DFT results

gaseous Y(nPr)3 by PBE0-D3(BJ) -> μ 0.44 D, HOMO eigenvalue -5.53 eV, theoretical HOMO-LUMO separation 4.98 eV, zero-point vibrational energy (ZPVE) 718.4 kJ mol⁻¹, standard-state entropy at 298 K 525 J/(mol K), harmonic frequency of the mode with the highest IR intensity 2601 cm-1
gaseous GeCl3(dmp), dmp: 3-dimethylaminopropyl by PBE0-D3(BJ) -> μ 5.05 D, HOMO eigenvalue -7.07 eV, theoretical HOMO-LUMO separation 5.91 eV, zero-point vibrational energy (ZPVE) 455.5 kJ mol⁻¹, standard-state entropy at 298 K 490 J/(mol K), harmonic frequency of the mode with the highest IR intensity 2976 cm-1
tin–rhenium neutral-atom pair in isolation, positive sign corresponds to δ+ on Re, lowest electronic state obtained by scalar-relativistic r²SCAN -> net electric dipole at a pair distance of 0.9 Å 2.12 D, net electric dipole at a pair distance of 1 Å 2.42 D, net electric dipole at a pair distance of 1.1 Å 2.19 D, net electric dipole at a pair distance of 1.2 Å 1.71 D, net electric dipole at a pair distance of 1.3 Å 1.26 D, net electric dipole at a pair distance of 1.4 Å 0.27 D
gaseous [Bi(OSiMe3)3]2 by PBE0-D3(BJ) -> μ 0.03 D, HOMO eigenvalue -7.37 eV, theoretical HOMO-LUMO separation 6.51 eV, zero-point vibrational energy (ZPVE) 1815.8 kJ mol⁻¹, standard-state entropy at 298 K 1297 J/(mol K), harmonic frequency of the mode with the highest IR intensity 923 cm-1